Task: estimate the r²SCAN result for Pd substituting for Cu at the (211) twin boundary in θ-CuAl2 (substituting on the most open Cu site, one solute atom per 0.74 nm²) (remark: not checked against measurements).
Answer: impurity segregation energy with respect to a substitutional lattice site in bulk CuAl2 (negative if bound) -0.12 eV

Task: estimate the r²SCAN result for Si replacing Cu at the coincident-site interface formed by Al-terminated θ-CuAl2(001) and Ta-terminated WC-type TaN(0001) (substituting for Cu 3.1 Å from the interface plane, one solute atom per 1.08 nm², matched at 3:15 surface cells, rotated by 15°, TaN strained by 0.1% and -3.7%) (remark: not checked against measurements; an idealized interface, with no sites tried inside the TaN).
Answer: impurity segregation energy with respect to a substitutional lattice site in bulk CuAl2 (negative if bound) -0.12 eV

Q: What does r²SCAN give for Co substituting for Al at the coincidence interface of Al-terminated θ-CuAl2(001) with Ti(0001) (substituting on the most open Al site, one solute atom per 1.08 nm², matched at 3:15 surface cells, rotated by 15°, Ti strained by 0.1% and -3.6%) (remark: not checked against measurements; an idealized interface, with no sites tried inside the Ti; the partner has distorted; may depend strongly on the coverage; the host has moments that may be an artifact; the interface was relaxed in a higher electronic state; the solute relaxes over 1 Å off that site)?
A: The impurity segregation energy with respect to a substitutional lattice site in bulk CuAl2 (negative if bound) is -0.46 eV.